Computed values

Task: estimate the GGA-PBEsol result for orthorhombic MgNiO3 in Pnma, #62.
Answer: V/N 8.8 Å³/atom